Crystal  Space group  System  Method  Remark  Result
Zn4ZrSnSiGeN8  P1  -  LDA  doubtful: it includes the strain energy of another functional's geometry  mixing energy relative to Zn4Sn2SiGeN8 and Zn4Zr2SiGeN8 in the P1 structure 0.452 meV per atom
strontianite (SrCO3)  Pnma  (010) surface, 10.3 Å slab  HSE06  -  electron affinity (EA) 2.08 eV
ZrTaNb2N4  P3m1  under -2.4% of biaxial strain in the (0001) plane  LDA  -  mean density of states in a window of roughly ±0.4 eV centred on E_F 0.227 states/eV per atom
MnP-type PtSi  -  -  optB88-vdW  -  mean density of states in a window of roughly ±0.4 eV centred on E_F 0.233 states/eV per atom
TaNbC  P3m1  -  PBEsol  -  elastic tensor component C13 139.2 GPa; elastic tensor component C33 482.9 GPa; elastic tensor component C44 103.0 GPa
Ge2SiC3  Cm  (010) surface, 9.6 Å film  SCAN  -  ionization potential (IP) 4.78 eV
PdNiAgIn2  P3m1  (11-20) surface, 4.4 Å slab  PBEsol  -  mean NN distance 2.625 Å; separation of the film's two opposite outermost atomic planes 2.740 Å; shortest interatomic distance d_min 2.586 Å
MoRuN2  P63/mmc  neutral Mo monovacancy (VMo), 32-site supercell  PBEsol  -  mean density of states in a window of roughly ±0.4 eV centred on E_F 0.700 states/eV per atom
AlIn3N4  P-43m  -  PBEsol  -  polycrystalline shear modulus in the Voigt-Reuss-Hill approximation 64.70 GPa; Young's modulus (Voigt–Reuss–Hill average) 169.7 GPa; mixing energy relative to InN and AlN in the F-43m structure 32.93 meV per atom; polycrystalline Poisson's ratio ν (Hill average) 0.312; H_V (empirical estimate) 9.770 GPa; isotropic aggregate V_P 6.125 km s⁻¹
SnGeSeTe  P21/m  ultrathin sheet, layer count 1  HSE06@PBE  -  calculated lowest direct bandgap 1.313 eV
SnGeBi4Te8  P-1  substitutional Sb on the Te site (SbTe) (site 2 of 4), site fraction 1/16  vdW-DF-C09  doubtful: it includes the strain energy of another functional's geometry  ΔE_sub 0.65 eV
TiHfCN  I-4m2  V substituting for Ti, 1 in 8  r2SCAN+rVV10  doubtful: it includes the strain energy of another functional's geometry  ΔE_sub 1.61 eV